Crystal & Space group & Functional & Remark & Result \\
\hline
In$_5$Bi$_2$Te & Cm & r2SCAN+rVV10 & - & hyperbolic bandwidth 0.00 eV; average interband dielectric loss factor ε″ over the 800–2500 nm band 52 \\
ordered TiSb$_{0.5}$P$_{0.5}$ & R3m & r²SCAN & - & P 3p electron count per atom (filled states) 3.8; centre of gravity of the occupied P 3p states with respect to the Fermi energy -4.17 eV \\
MnNi$_2$ZnN & P4/mmm & r²SCAN & - & shear modulus μ 75.5 GPa; Young's modulus E 199 GPa; Poisson's ratio σ 0.32; crystallographic density D$_x$ 7.63 g/cm3; bulk modulus B 182 GPa; universal elastic anisotropy (A$_U$) 0.62 \\
AcRuTlH6 & P3m1 & r²SCAN & - & electron density-of-states effective mass 3.5 m_e; electron effective density of states (Nc) at 300 K 1.6e+20 per cm³; energy of the next conduction band above the lowest one 0.53 eV; m$_h$* 0.85 m_e; valence-band density-of-states effective mass 2.5 m_e; effective density of states for holes at T = 300 K 9.8e+19 per cm³ \\
La2SbTe & P4/mmm & r2SCAN+rVV10 & metallic, and in good metals electrons carry most of the heat & κ$_e$ at 300 K (Wiedemann–Franz, r2SCAN) 31 W/mK; B/G 1.86; compressional wave velocity 4.01 km s⁻¹; v$_t$ 2.24 km s⁻¹; average elastic wave velocity v$_m$ 2.50 km s⁻¹; T$_D$ 229 K; minimum lattice thermal conductivity 0.45 W/mK \\
Y$_3$Fe$_2$Al$_3$O$_{12}$ garnet & - & r2SCAN+U & - & electric field gradient V$_{zz}$ at Y -6.45 ×10²¹ V/m²; asymmetry parameter η of the Y EFG tensor 0.30; electric field gradient V$_{zz}$ at Fe -0.66 ×10²¹ V/m²; asymmetry parameter η of the Fe EFG tensor 0.01; electric field gradient V$_{zz}$ at Al -1.61 ×10²¹ V/m²; asymmetry parameter η of the Al EFG tensor 0.00 \\
Ra$_4$YIr$_3$O$_{12}$ & R$\bar{3}$m & r²SCAN & - & Ra 6d contribution to N(E$_F$) in states per eV per Ra atom 0.063; Y 4d contribution to N(E$_F$) in states per eV per Y atom 0.063; Ir 5d contribution to N(E$_F$) in states per eV per Ir atom 1.25; O 2p contribution to N(E$_F$) in states per eV per O atom 0.26 \\
Mg$_4$NiCu & P6$_2$22 & r²SCAN & - & shear modulus μ 32.9 GPa; Young's modulus E 84.6 GPa; Poisson's ratio σ 0.29; crystallographic density D$_x$ 3.53 g/cm3; bulk modulus B 66.3 GPa; universal elastic anisotropy (A$_U$) 0.69 \\
CdNi$_4$O$_8$ & R$\bar{3}$m & r2SCAN+U & - & electron effective mass m* 1.40 m_e \\
Hg$_3$GaAsSCl$_4$ & P6$_3$mc & r2SCAN+rVV10 & - & shortest Ga–Cl bond length 2.18 angstrom; shortest Hg–S bond length 2.42 angstrom; shortest Hg–As bond length 2.48 angstrom \\
NiS$_2$O$_6$ & R3 & r2SCAN+U+rVV10 shifted to the HSE06 gap & - & refractive index for 589 nm light polarised normal to the c axis 1.77; c-axis refractive index at 589 nm 1.70 \\
RbGaPH & P3m1 & r²SCAN & - & shear modulus μ 26.3 GPa; Young's modulus E 64.7 GPa; Poisson's ratio σ 0.23; crystallographic density D$_x$ 3.64 g/cm3; bulk modulus B 37.4 GPa; universal elastic anisotropy (A$_U$) 1.7 \\